Simulation summary

Mo(C$_{6}$H$_{6}$)$_{2}$ over W(110) half covered by a (2×1) O adlayer in threefold hollows, coverage 0.88 per nm², intact by r2SCAN+rVV10 => shortest nonbonded distance from adsorbate H to surface W 2.76 Å